Computed values

## Al₆Te₂SSe₃, substitutional Sb impurity at the Se site (site 2 of 2) in a sheet, sublattice concentration 1/9
GGA-PBEsol results
remark: doubtful
ionization potential: 5.27 eV

## tetragonal Sr₂TiSnO₆ (I4/m), (1 0 0) surface, d_slab = 8.3 Å
DFT-LDA results
ionization potential: 6.53 eV

## rocksalt magnesium telluride, (1 1 0) surface, d_slab = 4.2 Å
PBEsol+D3(BJ) results
ionization potential: 4.99 eV

## rhombohedral germanium telluride, (112̄0) surface, d_slab = 4.2 Å
RPBE results
ionization potential: 4.71 eV

## alpha-vanadium pentoxide (Pmmn), (0 1 0) surface, d_slab = 11.6 Å
DFT-LDA results
ionization potential: 6.58 eV

## orthorhombic WMoO₆ (Pmc2₁), sheet, 1 ML
rev-vdW-DF2 results
remark: doubtful
ionization potential: 9.00 eV

## rhombohedral GeSi₃ (R3m), (112̄0) surface, film thickness: 3.9 Å, termination: H
MS2 results
ionization potential: 5.37 eV

## zincblende tin carbide (F4̄3m), (1 1 0) surface, film thickness: 7.2 Å, termination: H
r2SCAN meta-GGA results
ionization potential: 4.71 eV

## orthorhombic MgZnO₂ (Pmc2₁), (0 1 0) surface, d_slab = 11.4 Å
GGA-PBE results
ionization potential: 6.32 eV

## In2PSb, (11-20) film, about 9 Å thick ({110} on the underlying cubic axes)
GGA-PBE results
ionization potential: 4.87 eV

## As4S3Se3, neutral S vacancy (site 2 of 3) in a sheet, 30-atom cell
HSE06 hybrid DFT results
remark: doubtful
ionization potential: 5.52 eV

## trigonal Ge₃Si (P3m1), (112̄0) surface, film thickness: 11.9 Å, termination: H
GGA-PBEsol results
ionization potential: 4.38 eV